At the N12-SX level, Ag1 Cl3 Na2(100) surface (I4/mmm) (thickness t = 7.8 Å) shows an ionization potential of 5.94 eV.